First-principles data

crystal & symmetry & case & method & remark & ionization energy [eV] \\
\hline
In$_{3}$Al$_{2}$AsSb$_{4}$ & No. 119 & (100)-oriented surface, 8.9-Å-thick slab & r²SCAN & - & 4.79 \\
Mo2SSe2Te & Cm & sheet, 1 layer & HISS & doubtful & 5.89 \\
SnHgS$_{2}$ & No. 164 & (11$\bar{2}$0)-oriented surface, 9.1-Å-thick slab & rev-vdW-DF2 & - & 5.41 \\
NaAg$_{4}$Cl$_{5}$ & No. 139 & (100)-oriented surface, 7.7-Å-thick slab & mTASK & - & 5.45 \\